Calculated properties

At the r2SCAN meta-GGA level, Zr2GaN (P63/mmc) shows a density of states N(E) averaged over approximately E_F ± 0.4 eV of 0.346 states/eV per atom.
At the GFN1-xTB (tight binding) level, a neutral C vacancy (site 1 of 2) in SnGe13C2 (Cm) (48-atom cell) shows a density of states N(E) averaged over approximately E_F ± 0.4 eV of 0.192 states/eV per atom.
According to r²SCAN+SOC, gold at the niobium position in A15 Nb3Ir (site fraction 1/24) has a density of states N(E) averaged over approximately E_F ± 0.4 eV of 0.681 states/eV per atom.
According to GGA-PBEsol, hexagonal CaAu2Al (P63/mmc, no. 194) has a density of states N(E) averaged over approximately E_F ± 0.4 eV of 0.398 states/eV per atom.